First-principles data

Formula, System, Functional, Remark, Result
isolated Al⁰–Tl⁰ atom pair, "unrestricted formalism, lowest electronic state obtained", scalar-relativistic r²SCAN, -, difference between the numbers of majority- and minority-spin electrons at 2.2 Å 2; difference between the numbers of majority- and minority-spin electrons at 2.4 Å 2
isolated H⁰–Ne⁰ atom pair, "unrestricted formalism, lowest electronic state obtained", scalar-relativistic r²SCAN, -, difference between the numbers of majority- and minority-spin electrons at 0.25 Å 1; difference between the numbers of majority- and minority-spin electrons at 0.3 Å 1; difference between the numbers of majority- and minority-spin electrons at 0.35 Å 1; difference between the numbers of majority- and minority-spin electrons at 0.4 Å 1; difference between the numbers of majority- and minority-spin electrons at 0.45 Å 1; difference between the numbers of majority- and minority-spin electrons at 0.5 Å 1
an isolated pair of neutral Ne and Kr atoms, "lowest electronic state found, spin-unrestricted", scalar-relativistic r²SCAN, -, difference between the numbers of majority- and minority-spin electrons at 0.15 Å 2; difference between the numbers of majority- and minority-spin electrons at 0.2 Å 2; difference between the numbers of majority- and minority-spin electrons at 0.25 Å 2; difference between the numbers of majority- and minority-spin electrons at 0.3 Å 2; difference between the numbers of majority- and minority-spin electrons at 0.35 Å 0.00; difference between the numbers of majority- and minority-spin electrons at 0.4 Å 0.00
isolated Zr⁰–Pd⁰ atom pair, "unrestricted formalism, lowest electronic state obtained", scalar-relativistic ωB97M-V, unlike r2SCAN's, difference between the numbers of majority- and minority-spin electrons at 0.45 Å 2; difference between the numbers of majority- and minority-spin electrons at 0.5 Å 2
isolated Be⁰–Pb⁰ atom pair, "unrestricted formalism, lowest electronic state obtained", scalar-relativistic r²SCAN, -, difference between the numbers of majority- and minority-spin electrons at 1 Å 2; difference between the numbers of majority- and minority-spin electrons at 1.1 Å 2; difference between the numbers of majority- and minority-spin electrons at 1.2 Å 2; difference between the numbers of majority- and minority-spin electrons at 1.3 Å 2; difference between the numbers of majority- and minority-spin electrons at 1.4 Å 2; difference between the numbers of majority- and minority-spin electrons at 1.5 Å 2
an isolated pair of neutral Al and Cs atoms, "lowest electronic state found, spin-unrestricted", scalar-relativistic r²SCAN, -, difference between the numbers of majority- and minority-spin electrons at 2 Å 2; difference between the numbers of majority- and minority-spin electrons at 2.2 Å 2; difference between the numbers of majority- and minority-spin electrons at 2.4 Å 2; difference between the numbers of majority- and minority-spin electrons at 2.6 Å 2; difference between the numbers of majority- and minority-spin electrons at 2.8 Å 2
an isolated pair of neutral Tl and Bi atoms, "lowest electronic state found, spin-unrestricted", scalar-relativistic r²SCAN, -, difference between the numbers of majority- and minority-spin electrons at 0.5 Å 2; difference between the numbers of majority- and minority-spin electrons at 0.6 Å 2; difference between the numbers of majority- and minority-spin electrons at 0.7 Å 2; difference between the numbers of majority- and minority-spin electrons at 0.8 Å 2; difference between the numbers of majority- and minority-spin electrons at 0.9 Å 2; difference between the numbers of majority- and minority-spin electrons at 1 Å 0.00
isolated Na⁰–Al⁰ atom pair, "unrestricted formalism, lowest electronic state obtained", scalar-relativistic r²SCAN, -, difference between the numbers of majority- and minority-spin electrons at 0.8 Å 2; difference between the numbers of majority- and minority-spin electrons at 0.9 Å 2; difference between the numbers of majority- and minority-spin electrons at 1 Å 2; difference between the numbers of majority- and minority-spin electrons at 1.1 Å 2; difference between the numbers of majority- and minority-spin electrons at 1.2 Å 2; difference between the numbers of majority- and minority-spin electrons at 1.3 Å 2